Computed values

With PBEsol, we obtain for LiInRuH6 (space group P312) a conduction-band effective mass of 0.59 m0.
Calculations on KCaI₂Br (space group P1, No. 1) ((001)-plane biaxial strain: +1%) with GW (G₀W₀@r²SCAN) yield a computed E_gap of 6.42 eV.
With PET-OMAD-S (machine-learned potential), we obtain for MgPb₃Sn₂Te₆ (magnesium lead tin telluride) (space group P3m1, No. 156) a bulk modulus of 42 GPa.
With PBEsol, we obtain for Ba₂HfS₄ (barium hafnium sulfide) (space group I4/mmm, No. 139) ((001)-plane biaxial strain: -0.75%) (remark: doubtful) a static k value of 37.7.
With MACE-MPA-0 (machine-learned potential), we obtain for the Sc-Zr-Ru-Cu compound ScZrRuCu (space group F4̄3m, No. 216) a modulus of rigidity (Hill average) of 44.30 GPa, a Young's modulus (Voigt–Reuss–Hill average) of 119.7 GPa, a second-order elastic constant C11 of 193.1 GPa, a second-order elastic constant C12 of 103.6 GPa, a second-order elastic constant C44 of 43.99 GPa and a Poisson's ratio from the Hill-averaged bulk and shear moduli of 0.350.
Calculations on Sn₃Si₂Ge (space group Cm, No. 8) with MACE-MPA-0 (machine-learned potential) yield a highest Γ-point phonon frequency of the simulation cell of 297.3 cm-1 and a ΔE_mix vs. Imm2 SnGe and Imm2 SnSi of 18.22 meV/atom.
With LDA, we obtain for RbHg₂InSe₄ (rubidium mercury indium selenide) (space group I222, No. 23) (in the CsHg₂InSe₄ lattice) a computed direct band gap of 1.189 eV.
With PET-OMAD-S (machine-learned potential), we obtain for SnPtTe₄ (tin platinum telluride) (space group Imma, No. 74) (remark: without LO-TO splitting) a highest phonon wavenumber at q = 0 (without LO–TO splitting) of 178 cm-1.
With HSE06, we obtain for the Ta-Nb-Bi compound TaNb₂Bi₃ (space group I4₁md, No. 109) a mean atomic volume of 22.5 Å³/atom.
Calculations on the V-Ru-Zn compound VRu₂Zn (space group P4/mmm, No. 123) ([110] axis strained uniaxially by -0.5%) with r2SCAN yield a unit cell dimension a of 2.982 angstrom, a cell length c of 5.974 angstrom, a density ρ of 9.958 g cm⁻³, an average nearest-neighbour interatomic distance of 2.565 angstrom, a shortest Zn nearest-neighbour distance of 2.607 angstrom and a largest Zn–ligand distance in the first coordination shell of 2.617 angstrom.
Calculations on BaAg2S2 (space group P-3m1) with r2SCAN yield a computed E_gap of 1.36 eV.
Calculations on AgSbF₄ (space group P4/mmm, No. 123) with PBEsol yield an enthalpy of formation of -1.81 eV per atom.